Simulation summary

InAl₃P₂SbAs (space group Amm2, no. 38), P = 4.5 GPa by DFT-PBEsol (remark: without LO-TO splitting) -> ω_max(Γ) 427 cm-1